When the band of the antisymmetric C-H stretch of CH3 bonded to Mo and Si (2 modes per cell) at the reacting site after the step SiHMe3 → SiMe3* + H* on bare molybdenum (110) substrate (cell area 1.1 nm²) is calculated with r2SCAN+rVV10 (remark: such values missed their lab check in r2SCAN+rVV10; the product may have lower forms), the lowest harmonic frequency in the band is 3095 cm^-1 and the max. harmonic freq. in the band is 3099 cm^-1.

We ran HSE06 ΔSCF on r2SCAN+rVV10 geometries on a Si atom (in F2Si; bonded to 2 F, and to C and Si of the surface) of reacted SiF2 (turned into CH3F2Si (with CH3 from the slab, on Si)) on TMS-functionalized α-cristobalite SiO₂(101) with 2.4 O-TMS and 2.4 OH per nm² (surface coverage 0.61 nm⁻²) (remark: its lab check passed, but had no case like this; one of several forms of this termination; other products may be lower) and found that its BE(Si 2p3/2) relative to E_vac of the surface prior to adsorption (single-line experimental calibration) is 107.05 eV and its Si 2p3/2 binding energy shift relative to the substrate peak is -0.82 eV.

We ran harmonic transition-state theory on RPBE//rev-vdW-DF2 on the reaction Rh(EtCp)(chd)* → Rh(EtCp)* + chd* on Rh(111) precovered with 10.2 H per nm² (1.57 nm² cell, chd: 1,3-cyclohexadiene) (remark: DFT didn't follow the whole path; may be too fast, as any rise to the separated fragments isn't counted) and found that its decadic logarithm of the reactive sticking coefficient at 300 °C in the absence of blocking by the layer is -42.7.

We ran RPBE ΔSCF on r2SCAN+rVV10 geometries on a Si atom (bonded to 3 H and N) of intact adsorbed SiH3(NMe2) on bare Al(111) slab (surface coverage 0.91 nm⁻²) (remark: not checked against measurements) and found that its core-level Si 2p3/2 binding-energy shift (relative to Si bonded to 3 H and N in gaseous SiH3(NMe2), after adding the adsorbate-free surface's work function) is -0.96 eV.

When the reaction SiH2Cl2 → SiH2Cl* + Cl* (dissociative adsorption) on bare Ge(100) surface with buckled (asymmetric) dimers ordered p(2×2) (1.28 nm² surface cell) is calculated with rev-vdW-DF2//r2SCAN+rVV10 (remark: not checked against measurements), the adsorption energy prior to reaction, negative for binding is -0.40 eV, the energy change on going from the separated reactants to the product is -1.14 eV and the ΔE_rxn from the separated reactants to the product, at the most favourable site found is -1.27 eV.

When the Ta interstitial in alpha-aluminum(III) oxide [R-3c] (spin magnetic moments of 2 and 1 μB in charge states +1 and 0, respectively) is calculated with HISS (remark: from an extrapolated curve; such barriers missed their lab check, and real ones can be far lower), the classical electron trapping barrier from configuration-coordinate potential energy curves, defect charge +1 before capture is 0.04 eV.

We ran r2SCAN with semicore states on a Zn atom (bonded to 4 O at 1.89 to 2.01 Å) in amorphous multicomponent oxide with In, Ga and Zn cations in a mole ratio of 2:1:1 (pristine, quenched model 8) (remark: such values missed their lab check; a learned potential made the glass) and found that its electric quadrupole interaction constant C_Q(⁶⁷Zn) is -20.4 MHz.

When an O atom (bonded to 1 In and 2 Ga; 3.24 Å from the defect) at interstitial H (charge -1; as H on metal; nearest metals Ga at 1.5 Å, In at 2.3 Å, Ga at 3.2 Å, In at 3.3 Å and Ga at 3.3 Å) in amorphous ternary oxide containing indium and gallium in a mole ratio of 1 to 1 is calculated with r²SCAN (remark: not checked against measurements; a learned potential made the glass; usually not the lowest form at this charge; without the cell's charged background, about 0.2 eV higher per unit of positive charge; with the core hole its sign may differ), the ΔE_B(O 1s, initial state) with respect to the pristine-film O average is 0.32 eV and the initial-state oxygen 1s core-electron binding energy minus that of the same atom without the defect is -0.08 eV.

We ran RPBE//r2SCAN+rVV10 on the reaction H(g) + CH3* → CH2* + H2(g) (abstraction by a radical) at a surface C atom on diamond (110) face with all other surface sites capped by H atoms (H adsorbed on a neighbouring C atom, 1.07 nm² slab cell) (remark: r2SCAN+rVV10 missed its lab check on barriers) and found that its activation energy with respect to the adsorbed reactant is 0.06 eV, its E_TS relative to separated reactants is 0.10 eV, its activation energy of the reverse reaction starting from the adsorbed products is 0.70 eV and its overall energy barrier including desorption (largest rise from any state to a later one) is 0.10 eV.

We ran r2SCAN ΔSCF on r2SCAN+rVV10 geometries on an O atom (bonded to 3 Ta of the surface; one of 4 alike) of reacted RuO4 (split into Ru (on Ta) and 4 × O (on Ta)) on bare θ-TaN(0001), ending in Ta (surface coverage 1.12 nm⁻²) (remark: its lab check passed, but had no case like this; the surface is metastable, as it has a lower form; other products may be lower) and found that its E_B(O 1s) (E_F = 0, calibrated to one experimental line) is 530.46 eV.

When H₂O₂ attack on the Ge–O bond of Ge(OH)F₂–OSiH₃, a cluster model of the oxide of SiGe, in aqueous solution, with the O–O bond of H₂O₂ retained (3 additional explicit H₂O, etchant at 1 mol L⁻¹, associative reaction path) is calculated with ωB97M-V/SMD//B3LYP-D4 (remark: this method missed its lab check; in ωB97M-V/SMD it lies below a neighboring minimum, so is no barrier from that side), the Gibbs energy ΔG of transition state 2 (transfer of hydrogen) relative to the infinitely separated reactants at 25 °C is 11.6 kJ/mol.

We ran r2SCAN+rVV10 on the band of the skeletal bend at CH bonded to two C and Co (mixed with the antisymmetric Co-C stretch of CH bonded to two C and Co; 2 modes per cell) at the reacting site after the step CoCp(CO)2 → Co(C5H5)(CO)* + CO* on bare Ru(0001) (1.0 nm² cell) (remark: not checked against measurements; the product may have lower forms) and found that its IR intensity per cell from the dynamic dipole normal to the surface is 0.6 km/mol.

When Cr at the Hf position in ordered Hf₀.₅Zr₀.₅O₂ [Pc] (polar orthorhombic phase, Hf and Zr in alternate (001) planes, charge -1, spin 3/2, about C1 symmetry, nucleus: Zr with 7 O at 2.04 to 2.27 Å, 3.36 Å from the atom with the most spin) is calculated with HSE, the net spin within the atom's Voronoi cell is 0.002 electrons, the s contribution to the site's PAW-sphere spin magnetisation is 0.001 electrons and the N_d↑ − N_d↓ in the atom's PAW sphere is 0.001 electrons.

When w-AlN with 25% of the cation sites occupied by Mg and 25% by Zr (dopants in every other c-plane only) (stress: 0, cell: Al₂₄Mg₁₂Zr₁₂N₄₈, polarization switching: homogeneous, path: via layered hexagonal) is calculated with r2SCAN+rVV10 (remark: not checked against measurements), the polarization switching barrier is 68.0 meV per formula unit, the energy offset of the reversed-polarization state from the starting state, without dopant migration is 0.0 meV per formula unit and the ½ΔP on switching, c-axis component is 111.2 μC/cm2.

When N at the O position in tetragonal perovskite barium metatitanate (2c Wyckoff site, 2 Ti neighbors at an average of 1.99 Å, chemical potentials referenced to the elemental phases (Δμ_i = 0)) is calculated with HSE (remark: the perfect host is probably unstable at 0 K; not checked against measurements), the defect formation energy at the valence band maximum (q = +3) is 0.49 eV.

When an In atom (bonded to 6 O; 3.83 Å from the defect) at an O vacancy holding one H (charge +1; as H on metal; the missing O was bonded to 1 In, 1 Ga and 1 Zn; nearest metals Ga at 1.8 Å, Zn at 2.0 Å, In at 2.2 Å, In at 3.3 Å and In at 3.7 Å) in amorphous multicomponent oxide with In, Ga and Zn cations in a mole ratio of 10:1:1 is calculated with r²SCAN (remark: such values missed their lab check, which had only other elements; a learned potential made the glass; the structure isn't a minimum in HSE06), the C_Q(¹¹⁵In) is -323 MHz and the EFG tensor asymmetry is 0.83.